When a Si atom (bonded to O and 3 C) of intact adsorbed SiMe3(OMe) on bare C54-phase TiSi2(001) (adsorbate coverage of 0.64 per nm²) is calculated with r2SCAN ΔSCF on r2SCAN+rVV10 geometries (remark: not checked against measurements; the thin slab distorts; the surface is metastable, as it has a lower form; at best metastable, as a reacted form is lower; a bond of the surface opens), the initial-state part of the Si 2p3/2 shift (relative to Si bonded to O and 3 C in gaseous SiMe3(OMe), after adding the adsorbate-free surface's work function) is 1.36 eV.